When CsEuVS4 [P21/m] is calculated with r2SCAN+rVV10, the m(Eu) is 6.68 μ_B and the m(V) is 0.23 μ_B.

When KFeAsF6 [C2, No. 5] is calculated with r2SCAN+U, the m(Fe) is 3.36 μ_B.

We ran r²SCAN on MnFe5 [Cm, No. 8] and found that its m(Mn) is 3.51 μ_B.

When Sr2Ca6P [Fm-3m] is calculated with r²SCAN, the m(Sr) is 0.07 μ_B and the m(P) is 0.04 μ_B.

When CaRh2RuO6 [R3, No. 146] is calculated with r²SCAN, the m(Ru) is 1.06 μ_B.

When RbAgScBr6 [P312] is calculated with r2SCAN+rVV10, the m(Ag) is 0.29 μ_B and the m(Br) is 0.09 μ_B.

When EuYb2SbBr3 [P4/mmm, No. 123] is calculated with r2SCAN+rVV10, the m(Eu) is 6.86 μ_B.

We ran r²SCAN on BaIrTeO6 [P312, No. 149] and found that its m(Ir) is 0.46 μ_B.

When Ac2MgRhO6 [P21/c, No. 14] is calculated with r²SCAN, the m(Rh) is 0.52 μ_B.

When Y3Mn2C6 [P63/m] is calculated with r²SCAN, the m(Y) is -0.04 μ_B.

When Ba5GaAl5 [P-6m2] is calculated with r²SCAN, the m(Ga) is 0.32 μ_B.

We ran r2SCAN+rVV10 on C16H12Cl4CuN2O5 [P-1] and found that its m(Cu) is 0.68 μ_B.

When CaYRh6B4 [Pmmm, No. 47] is calculated with r²SCAN, the m(Y) is 0.12 μ_B.

We ran r2SCAN+U on KCeBr3 [C2/m] and found that its m(Ce) is 1.40 μ_B.

We ran r²SCAN on Hf4VFe5 [P4/mmm, No. 123] and found that its m(V) is -1.73 μ_B.

We ran r2SCAN+U+rVV10 on K3CuCl5 [I422, No. 97] and found that its m(Cu) is 0.61 μ_B.

We ran r2SCAN+rVV10 on Cs2HgUCl6 [P21/m, No. 11] and found that its m(U) is 1.87 μ_B.

When KMnFe2Br8 [P1] is calculated with r2SCAN+U+rVV10, the m(Mn) is -4.46 μ_B.

When Cs3Li2UBr9 [P-3m1, No. 164] is calculated with r2SCAN+U, the m(U) is 1.96 μ_B.

We ran r2SCAN+rVV10 on GdCl2 [R3m, No. 160] and found that its m(Gd) is 7.30 μ_B.

We ran r²SCAN on Y12Fe6Bi [Im-3, No. 204] and found that its m(Y) is -0.14 μ_B and its m(Fe) is 2.21 μ_B.

We ran r²SCAN on Y2MnNi9 [P4/mmm, No. 123] and found that its m(Y) is -0.07 μ_B and its m(Mn) is 3.65 μ_B.

When EuOsRhB2 [F222, No. 22] is calculated with r²SCAN, the m(Os) is -0.06 μ_B and the m(Rh) is -0.03 μ_B.

We ran r2SCAN+rVV10 on C7H7CuNO6 [C2/c, No. 15] and found that its m(N) is 0.04 μ_B and its m(Cu) is 0.71 μ_B.

When RuPd3Pt12 [P4/mmm] is calculated with r²SCAN, the m(Ru) is 1.75 μ_B.

When Sc4IrZn3 [P4/mmm, No. 123] is calculated with r²SCAN, the m(Ir) is 0.09 μ_B.

We ran r²SCAN on TiFe2Zn [P4/mmm, No. 123] and found that its m(Ti) is -1.01 μ_B, its m(Fe) is 2.23 μ_B and its m(Zn) is -0.09 μ_B.

When Gd2PtBr2 [R-3m] is calculated with r2SCAN+rVV10, the m(Gd) is 7.16 μ_B.

We ran r²SCAN on FeCo3Ni8 [P-31m] and found that its m(Fe) is 3.10 μ_B.

When Sc5Nb [Cmmm, No. 65] is calculated with r²SCAN, the m(Nb) is -0.18 μ_B.

We ran r2SCAN+rVV10 on BiMnSe2 [R-3m, No. 166] and found that its m(Bi) is 0.04 μ_B, its m(Mn) is 3.85 μ_B and its m(Se) is -0.08 μ_B.

We ran r²SCAN on Hf2IrAl3 [P63/mmc, No. 194] and found that its m(Hf) is 0.30 μ_B and its m(Ir) is 0.12 μ_B.